Computed values

formula  symmetry  case  functional  result
Ce2O3  P-3m1  -  TM  electronic DOS in a window of about ±0.4 eV centered on the Fermi energy 1.256 states/eV per atom; spin polarization near the Fermi level 90.16 %; largest single-site spin moment (m<sub>max</sub>) 0.917 μ_B
Sc3AsS2  Immm  -  DFT (PBEsol)  average volume per atom 18.0 A^3/atom
tetragonal GdYIn<sub>2</sub>Al<sub>4</sub>  P4/mmm, No. 123  SL with (m, n) = (1, 1)  DFT (PBEsol)  ΔE<sub>f</sub> -0.43 eV per atom
CdSnSe  Cmme  -  PET-OMat-S (machine-learned potential)  highest zone-center phonon frequency of the computed cell 123.7 1/cm